Computed values

Within harmonic transition-state theory on RPBE//rev-vdW-DF2, the reaction Ir(CH2CHCHCH2)(Cp)* → Ir(cyclo[CCHCHCHCH])(CH2CHCHCH2)* + H* on Ir(111) precovered with 7.4 O per nm² (1.61 nm² cell) (remark: any barrier to entering the layer is left out; may be too fast, as any rise to the separated fragments isn't counted) is found to have a log10 of the reaction probability per collision from the gas (300 °C, if the layer doesn't block it) of -12.6.

the surface step Cu(dmap)2* → Cu(CH3N(CH3)CH2CH(CH2)O)(dmap)* + H* on the Al-terminated θ-CuAl2(001) surface with a precoverage of 5.5 C2H5 per nm² (1.83 nm² cell, dmap: 1-dimethylamino-2-propoxide) was studied in harmonic transition-state theory on rev-vdW-DF2 (remark: this method missed its lab check on clean surfaces' barriers; the surface itself rearranges; the layer rearranges into a higher form than its reference, and a lower one may exist; may be too fast, as any rise to the separated fragments isn't counted), where its log10 of the reaction probability per collision from the gas (300 °C, if the layer doesn't block it) equals -11.8.

Within harmonic transition-state theory on optB88-vdW//rev-vdW-DF2, the reaction Rh(acac)(cod)* → Rh(cyclo[CCH2CH2CHCHCH2CH2CH])(acac)* + H* on Rh(211) precovered with 7.9 O per nm² (1.78 nm² cell, acac: acetylacetonate, cod: 1,5-cyclooctadiene) (remark: the same calculation in rev-vdW-DF2 missed its lab check on clean surfaces' barriers; the surface itself rearranges; any barrier to entering the layer is left out; may be too fast, as any rise to the separated fragments isn't counted) is found to have a log10 of the reaction probability per collision from the gas (300 °C, if the layer doesn't block it) of 0.0.

Within harmonic transition-state theory on optB88-vdW//rev-vdW-DF2, the reaction Rh(CH2CHCH2)(CO)2* → Rh(CO)2* + CH2CHCH2* on Si-terminated MnP-type RhSi(011) (axes b < a < c) precovered with 12.6 H per nm² (1.58 nm² cell) (remark: the same calculation in rev-vdW-DF2 missed its lab check on clean surfaces' barriers; the surface itself rearranges; the layer rearranges into a higher form than its reference, and a lower one may exist; only an estimate, as no saddle converged; may be too fast, as any rise to the separated fragments isn't counted) is found to have a log10 of the reaction probability per collision from the gas (300 °C, if the layer doesn't block it) of 0.0.

Within harmonic transition-state theory on rev-vdW-DF2, the bond-breaking step (CH3)2NNH2* → CH3N(CH2)NH2* + H* on fluorine-precovered molybdenum (110), 10.7 F nm⁻² (1.12 nm² cell) (remark: this method missed its lab check on clean surfaces' barriers; the layer has a lower arrangement that the search missed; the barrier may be too high, as the path starts above the reactants' lowest state; the layer rearranges into a higher form than its reference, and a lower one may exist; any barrier to entering the layer is left out; may be too fast, as any rise to the separated fragments isn't counted) is found to have a log10 of the reaction probability per collision from the gas (300 °C, if the layer doesn't block it) of 0.0.

the reaction AlH3(N(CH3)3)* → AlH2(N(CH3)3)* + H* on Al-terminated γ-TiAl(110) precovered with 3.7 N(CH3)2 per nm² (1.37 nm² cell) was studied in harmonic transition-state theory on RPBE//rev-vdW-DF2 (remark: the layer rearranges into a higher form than its reference, and a lower one may exist; may be too fast, as any rise to the separated fragments isn't counted), where its log10 of the reaction probability per collision from the gas (300 °C, if the layer doesn't block it) equals -8.0.

the loss of one H atom from adsorbed CH3CH2OH to the Ru(0001) surface, leaving CH3CH2O* and H*, at a C2H5 precoverage of 4.9 per nm² (1.02 nm² cell) was studied in harmonic transition-state theory on r2SCAN+rVV10//rev-vdW-DF2 (remark: the same calculation in rev-vdW-DF2 missed its lab check on clean surfaces' barriers; the layer has a lower arrangement that the search missed; the layer rearranges into a lower form than its reference; the search may have missed a lower arrangement of the layer; any barrier to entering the layer is left out), where its log10 of the reaction probability per collision from the gas (300 °C, if the layer doesn't block it) equals -0.6.

the reaction Ti(CH3)Cl3* → Ti(CH2)Cl3* + H* on Si-terminated C54-TiSi2(111) precovered with 17.6 H per nm² (1.36 nm² cell) was studied in harmonic transition-state theory on r2SCAN+rVV10//rev-vdW-DF2 (remark: the same calculation in rev-vdW-DF2 missed its lab check on clean surfaces' barriers; the layer has a lower arrangement that the search missed; the surface itself rearranges; the layer rearranges into a higher form than its reference, and a lower one may exist; the search may have missed a lower arrangement of the layer; may include a further rebuilding of the surface; may be too fast, as any rise to the separated fragments isn't counted), where its log10 of the reaction probability per collision from the gas (300 °C, if the layer doesn't block it) equals -12.4.

Within harmonic transition-state theory on optB88-vdW//rev-vdW-DF2, the reaction SiI3OC(CH3)(CHC(CH3)(O))* → acac* + SiI3* on Ni/Si-terminated NiSi(010) (axes b < a < c) (acac: acetylacetonate) (remark: the same calculation in rev-vdW-DF2 missed its lab check on barriers; it probably has a faster way to split; only an estimate, as no saddle converged) is found to have a log10 of the reaction probability per collision from the gas (300 °C) of 0.0.

the surface reaction Si3H8_ad → SiH3SiH2SiH2_ad + H_ad on Si-terminated WSi2(112) (tetragonal phase) in the presence of 14.5 coadsorbed F per nm² (1.24 nm² cell) was studied in harmonic transition-state theory on rev-vdW-DF2 (remark: this method missed its lab check on clean surfaces' barriers; the layer has a lower arrangement that the search missed; the surface itself rearranges; counts from the reactant's rearranged layer; the top may be too high, as its layer is in a higher form than the reactant's; may include a further rebuilding of the surface), where its log10 of the reaction probability per collision from the gas (300 °C, if the layer doesn't block it) equals -15.7.

Within harmonic transition-state theory on r2SCAN+rVV10//rev-vdW-DF2, the surface reaction MoO2Br2(ad) → MoO2Br(ad) + Br(ad) on the Si termination of tetragonal MoSi2(112) in the presence of preadsorbed Si (16.9 atoms per nm²) (1.24 nm² cell) (remark: the same calculation in rev-vdW-DF2 missed its lab check on clean surfaces' barriers; the layer has a lower arrangement that the search missed; the surface itself rearranges; counts from the reactant's rearranged layer; the top may be too high, as its layer is in a higher form than the reactant's; may be too fast, as any rise to the separated fragments isn't counted) is found to have a log10 of the reaction probability per collision from the gas (300 °C) of 0.0.

the TiCl4* → TiCl3* + Cl* step on Al-terminated Al3Ti(110) at a CH3 precoverage of 7.1 nm⁻² (1.4 nm² cell) was studied in harmonic transition-state theory on RPBE//rev-vdW-DF2 (remark: the layer has a lower arrangement that the search missed; the surface itself rearranges; the layer rearranges into a higher form than its reference, and a lower one may exist; the search may have missed a lower arrangement of the layer; the layer is metastable; getting through the layer probably has a higher barrier; only an estimate, as no saddle converged; may be too fast, as any rise to the separated fragments isn't counted), where its log10 of the reaction probability per collision from the gas (300 °C, if the layer doesn't block it) equals -28.6.

the reaction SiH2Cl2* → SiH2Cl* + Cl* on Ru/Si-terminated CsCl-type RuSi(110) precovered with 12.3 O per nm² (0.97 nm² cell) was studied in harmonic transition-state theory on rev-vdW-DF2 (remark: this method missed its lab check on clean surfaces' barriers; the layer has a lower arrangement that the search missed; the surface itself rearranges; the layer rearranges into a higher form than its reference, and a lower one may exist; the search may have missed a lower arrangement of the layer; may include a further rebuilding of the surface; only an estimate, as no saddle converged), where its log10 of the reaction probability per collision from the gas (300 °C, if the layer doesn't block it) equals -18.2.

the reaction Co(tmeda)Cl2* → Co(tmeda)Cl* + Cl* on Si-terminated CoSi2(111) precovered with 8.1 H per nm² (1.49 nm² cell, tmeda: tetramethylethylenediamine) was studied in harmonic transition-state theory on rev-vdW-DF2 (remark: this method missed its lab check on clean surfaces' barriers; the layer has a lower arrangement that the search missed; the barrier may be far too high, as the path may not begin at the reactant's lowest pose; the barrier may be far too high, as the top wasn't joined to the reactant; no saddle, as the path falls straight to the products; may be too fast, as any rise to the separated fragments isn't counted), where its log10 of the reaction probability per collision from the gas (300 °C, if the layer doesn't block it) equals 0.0.

Within harmonic transition-state theory on rev-vdW-DF2, the SiH2I2* → SiHI2* + H* step on Si-terminated NbSi2(10-12) at a CH3 precoverage of 7.8 nm⁻² (1.53 nm² cell) (remark: this method missed its lab check on clean surfaces' barriers; the surface itself rearranges; the layer rearranges into a higher form than its reference, and a lower one may exist; may include a further rebuilding of the surface; any barrier to entering the layer is left out) is found to have a log10 of the reaction probability per collision from the gas (300 °C, if the layer doesn't block it) of -10.3.

the reaction Ni(dmap)2* → Ni(dmap)* + dmap* on Al/Ni-terminated NiAl(110) precovered with 1.8 dmap per nm² (1.64 nm² cell, dmap: 1-dimethylamino-2-propoxide) was studied in harmonic transition-state theory on RPBE//rev-vdW-DF2 (remark: the layer rearranges into a higher form than its reference, and a lower one may exist; the search may have missed a lower arrangement of the layer; any barrier to entering the layer is left out; DFT didn't follow the whole path; may be too fast, as any rise to the separated fragments isn't counted), where its log10 of the reaction probability per collision from the gas (300 °C, if the layer doesn't block it) equals -26.7.